- CdGe2O6Sr in R3, #146: r2SCAN volume 12.0 Å³ per atom
- Cs2NiP in P2_1/m, #11: PBEsol volume 40.2 Å³ per atom